DFT results

the Nb10Ge7 (11-20) surface [P-31m, No. 162] was studied in r²SCAN, where its surface energy equals 1.95 J m⁻². Within r²SCAN, the (121) surface of LiPd3Si2 [Imm2] is found to have a surface energy of 1.30 J m⁻². Within r²SCAN, the (210) surface of cubic perovskite BaNbO3 [Pm-3m] is found to have a surface energy of 1.46 J m⁻². the Cs4CaI6 (10-11) surface [R-3c, No. 167] was studied in r2SCAN+rVV10, where its surface energy equals 0.23 J m⁻². Within r²SCAN, the Y2AgS (111) surface [Cmcm, No. 63] is found to have a surface energy of 0.86 J m⁻². the CaLa3O4Se3 (013) surface [Amm2, No. 38] was studied in r²SCAN, where its surface energy equals 0.60 J m⁻². the Mn2CoSn (112) surface [Imm2, No. 44] was studied in r²SCAN, where its surface energy equals 1.03 J m⁻². the Ni2HfGe (110) surface [Fm-3m, No. 225] (spin-restricted) was studied in r²SCAN, where its surface energy equals 1.62 J m⁻².